DFT results

Compound, Symmetry, Functional, Remark, B/G, vl [km s⁻¹], Speed of sound (transverse waves) [km s⁻¹], Average elastic wave velocity vm [km s⁻¹], Debye characteristic temperature [K], Minimum lattice thermal conductivity [W/m·K]
GaHf4C2As, "P-6m2, No. 187", DFT-r2SCAN, "metallic, and in good metals electrons carry most of the heat", 1.51, 5.15, 3.05, 3.38, 399, 0.99